Simulation summary

Within HSE06 (partly with r2SCAN force constants) + T-matrix and Boltzmann transport, Sn on Si's site in 3C-SiC [F-43m] (neutral) (remark: the same calculation in r2SCAN missed its lab check; may not be converged in the phonon mesh; from a small supercell, whose images affect the defect strongly) is found to have a defect concentration for a 10% reduction in lattice thermal conductivity at room temperature of 1.6e+18 cm⁻³ and a defect concentration for a 50% reduction in lattice thermal conductivity at room temperature of 5.2e+19 cm⁻³.